Simulation summary

wurtzite-type Al<sub>0.75</sub>Sc<sub>0.25</sub>N with magnesium substituted on 2.08% and hafnium on 2.08% of the cation sites, stress-free, one quasi-random Al34Sc12HfMgN48 cell, uniform polarization reversal through the layered hexagonal structure / r²SCAN+rVV10 / volume per cation site (at the transition state): 21.66 Å³ / c/a ratio (at the transition state): 1.293 / calculated band gap (at the transition state): 2.33 eV